Computed values

| Compound | Symmetry | Functional | Volume [Å³/atom] |
|---|---|---|---|
| As2CsMg4P | P4/mmm, tetragonal | HSE06 | 26.4 |
| CN3Zr4 | R-3m, rhombohedral | vdW-DF3-opt1 | 12.2 |